DFT results

We ran DFT-HSE06 on a monoclinic PtPd<sub>6</sub>Au<sub>2</sub>(100) slab in C2/m, No. 12 (12.5 Å thick film) and found that its WF is 5.12 eV.

When the (11-20) surface of LaPdSi in P63/mmc (6.3 Å film) is calculated with DFT-HSE06, the WF is 3.45 eV.

We ran DFT-r2SCAN on a hexagonal Sc<sub>3</sub>Zr(11-20) slab in P-6m2, No. 187 (4.9 Å thick film) and found that its WF is 3.10 eV.

We ran HSE12 on a 2D slab of ordered GeS<sub>1.5</sub>Te<sub>0.5</sub> (remark: doubtful: this k-mesh is coarse for a metal) and found that its WF is 5.27 eV.

When a tetragonal CoNi<sub>5</sub>(110) slab in P4/mmm, No. 123 (6.9 Å thick film) is calculated with DFT-PBEsol, the WF is 4.97 eV.

We ran DFT-HSE06 on a tetragonal TiNbSb(100) slab in P4/nmm, No. 129 (8.8 Å thick film) and found that its WF is 3.76 eV.

We ran DFT-PBEsol on a trigonal VWTaC<sub>3</sub>(11-20) slab in P3m1, No. 156 (9.2 Å thick film) and found that its WF is 4.45 eV.

When a tetragonal Mg<sub>4</sub>GaSn(101) slab in P4/mmm, No. 123 (3.8 Å thick film) is calculated with r2SCAN+D3(BJ)-ATM, the WF is 3.70 eV.

When a tetragonal V<sub>4</sub>Ru<sub>4</sub>Ir<sub>5</sub>(100) slab in I4/m, No. 87 (14.5 Å thick film) is calculated with DFT-HSE06, the WF is 4.64 eV.

Measurements on Ba (Im-3m) find a work function of 2.52 eV (approximate, photoelectric threshold). When a hcp Ba(10-10) slab (7.5 Å thick film) is calculated with DFT-PBEsol, the WF is 2.44 eV.

When a hexagonal Nb<sub>4</sub>AgSnC<sub>2</sub>(11-20) slab in P-6m2, No. 187 (7.9 Å thick film) is calculated with HISS, the WF is 3.74 eV.

We ran WC on a monoclinic La<sub>2</sub>AlSi(100) slab in P2<sub>1</sub>/m, No. 11 (11.7 Å thick film) and found that its WF is 3.46 eV.

We ran DFT-r2SCAN on a tetragonal Ni<sub>7</sub>GaAs<sub>2</sub>(100) slab in I4/mmm, No. 139 (5.4 Å thick film) (remark: doubtful: the cells may differ in a second way, such as a distortion that only some of them made, so their differences needn't come from the stated change) and found that its WF is 4.55 eV.

We ran DFT-HSE06 on a tetragonal IrCo<sub>2</sub>Al(110) slab in P4/mmm, No. 123 (7.4 Å thick film) and found that its WF is 4.38 eV.

When a trigonal Y<sub>3</sub>Sb<sub>2</sub>S(10-10) slab in P-3m1, No. 164 (7.2 Å thick film) is calculated with HSE03, the WF is 3.27 eV.

When a trigonal NiAl<sub>5</sub>(10-10) slab in P-3m1, No. 164 (9.8 Å thick film) is calculated with DFT-PBEsol, the WF is 4.06 eV.

We ran DFT-r2SCAN on a rhombohedral HfTi<sub>6</sub>Sn<sub>4</sub>(10-11) slab in R-3m, No. 166 (4.8 Å thick film) and found that its WF is 4.02 eV.

When a tetragonal TiIr<sub>2</sub>Ga(100) slab in I4/mmm, No. 139 (6.1 Å thick film) is calculated with BLYP, the WF is 4.19 eV.

When Si on the Ga site (next to 1 Ga, 1 S and 2 Te) in a sheet of ordered GaTe<sub>0.5</sub>S<sub>0.5</sub> (1 out of 16) is calculated with DFT (LDA) (remark: doubtful), the WF is 3.80 eV.

When the (110) surface of La2RuPd in Fm-3m (7.5 Å film) is calculated with DFT-PBEsol, the WF is 3.22 eV.

When a trigonal LaGa<sub>2</sub>Si<sub>2</sub>(10-11) slab in P-3m1, No. 164 (13.0 Å thick film) is calculated with DFT-PBEsol, the WF is 3.85 eV.

When a film, in (100) orientation, of V<sub>2</sub>MoAu (film thickness ~9 Å, plane indexed on the ordered lattice, Cu replacing the outermost Au atoms) is calculated with DFT-r2SCAN (remark: doubtful), the WF is 3.76 eV.

We ran DFT-PBEsol on As on the Se site (next to 1 Mo and 2 Ti) in a sheet of TiMoSe<sub>4</sub> (6.25% As doping) and found that its WF is 5.39 eV.

When a rhombohedral TiCoSi<sub>4</sub>(11-20) slab in R-3m, No. 166 (3.6 Å thick film) is calculated with HSEsol, the WF is 4.68 eV.